DFT results

When Nb2C in No. 164 is calculated with r²SCAN+D3(BJ)-ATM, the density of states within about 0.2 eV of the Fermi level is 0.337 states/eV per atom.